{"formula": "InGaO3", "sg": "R-3", "case": "-0.8% uniaxial strain along [1-100]", "xc": "DFT (PBE)", "mean electron mass [electron masses]": 0.17}
{"formula": "CaSc2ZrO6", "sg": "P4/mmm", "xc": "DFT (PBEsol)", "mean electron mass [electron masses]": 0.74}
{"formula": "Ga₄TeSe₃", "sg": "P3m1, no. 156", "xc": "DFT-LDA", "remark": "doubtful: the gap is so narrow that the bands may be inverted", "mean electron mass [electron masses]": 0.06}
{"formula": "MgCd₂ZnS₄", "sg": "P3m1, no. 156", "case": "-0.8% strain applied along the [112̄0] axis", "xc": "DFT (PBEsol)", "mean electron mass [electron masses]": 0.17}
{"formula": "SrZrO3", "sg": "Cmcm", "xc": "DFT (PBEsol)", "mean electron mass [electron masses]": 0.60}
{"formula": "RbCaBr₂I", "sg": "Pmma, no. 51", "xc": "DFT (PBE)", "mean electron mass [electron masses]": 0.35}
{"formula": "PbZrO2I2", "sg": "P4mm", "xc": "PBE+D3(BJ)", "mean electron mass [electron masses]": 0.86}
{"formula": "Sb₂AsPO₈", "sg": "C2, no. 5", "xc": "DFT (PBE)", "remark": "doubtful", "mean electron mass [electron masses]": 1.03}
{"formula": "Al5PAsSb3", "sg": "R3m", "xc": "PBE+D3(BJ)", "mean electron mass [electron masses]": 0.13}
{"formula": "Al₄P₃As", "sg": "Amm2, no. 38", "xc": "DFT (PBE)", "mean electron mass [electron masses]": 0.30}
{"formula": "In₂GeHfO₇", "sg": "Cm, no. 8", "xc": "DFT (PBEsol)", "mean electron mass [electron masses]": 0.37}
{"formula": "PbSrHfZrO₆", "sg": "F4̄3m, no. 216", "xc": "DFT (PBEsol)", "mean electron mass [electron masses]": 0.37}